Computed values

Calculations on a (101) slab of VPt3Zn2 [P4/mmm] (10.7 Å thick layer) with DFT (r2SCAN) yield an average nearest-neighbor distance of 2.575 Å, a slab thickness between the outermost nuclei of 10.34 Å and a minimum atomic pair distance r_min of 2.505 Å. Calculations on a (10-10) slab of CaPtSn [P-62m] (19.1 Å thick layer) with DFT (r2SCAN) yield an average nearest-neighbor distance of 2.843 Å, a slab thickness between the outermost nuclei of 17.82 Å and a minimum atomic pair distance r_min of 2.681 Å. Calculations on a (010) slab of Ba2ZnAsSb [P2_1/m] (11.5 Å thick layer) with hybrid DFT (HSE06) yield an average nearest-neighbor distance of 2.718 Å, a slab thickness between the outermost nuclei of 9.569 Å and a minimum atomic pair distance r_min of 2.245 Å. With DFT (r2SCAN), we obtain for a (11-20) slab of CrMo3C2N2 [P3m1] (4.2 Å thick layer) an average nearest-neighbor distance of 1.989 Å, a slab thickness between the outermost nuclei of 2.815 Å and a minimum atomic pair distance r_min of 1.827 Å. Calculations on a (110) slab of NaCl-type gallium(II) telluride (4.1 Å thick layer) with DFT (r2SCAN) yield an average nearest-neighbor distance of 2.748 Å, a slab thickness between the outermost nuclei of 2.685 Å and a minimum atomic pair distance r_min of 2.748 Å. With DFT (r2SCAN), we obtain for a (10-10) slab of SrNi3Ge2 [P6_3/mmc] (6.9 Å thick layer) an average nearest-neighbor distance of 2.450 Å, a slab thickness between the outermost nuclei of 5.606 Å and a minimum atomic pair distance r_min of 2.237 Å. Calculations on a (100) slab of V5Ru2Fe [I4/mmm] (6.2 Å thick layer) with DFT (r2SCAN) yield an average nearest-neighbor distance of 2.480 Å, a slab thickness between the outermost nuclei of 4.181 Å and a minimum atomic pair distance r_min of 2.348 Å. Calculations on the (111) surface of IrRh3 [Pm-3m] (6.6 Å film) with DFT (r2SCAN) yield an average nearest-neighbor distance of 2.639 Å, a slab thickness between the outermost nuclei of 4.294 Å and a minimum atomic pair distance r_min of 2.632 Å. Calculations on a (010) slab of ZrInSb2 [Amm2] (7.9 Å thick layer) with DFT (r2SCAN) yield an average nearest-neighbor distance of 2.926 Å, a slab thickness between the outermost nuclei of 6.664 Å and a minimum atomic pair distance r_min of 2.866 Å. Calculations on a (110) slab of half-Heusler TiNiGe [F-43m] (7.9 Å thick layer) with DFT (r2SCAN) yield an average nearest-neighbor distance of 2.363 Å, a slab thickness between the outermost nuclei of 5.928 Å and a minimum atomic pair distance r_min of 2.348 Å. Calculations on a (10-10) slab of Sc4Ru3Ga [R-3m] (3.9 Å thick layer) with DFT (r2SCAN) yield an average nearest-neighbor distance of 2.473 Å, a slab thickness between the outermost nuclei of 3.591 Å and a minimum atomic pair distance r_min of 2.246 Å. Calculations on a (110) slab of Sc3Zr [P4/mmm] (9.0 Å thick layer) with DFT (r2SCAN) yield an average nearest-neighbor distance of 3.059 Å, a slab thickness between the outermost nuclei of 6.731 Å and a minimum atomic pair distance r_min of 2.997 Å.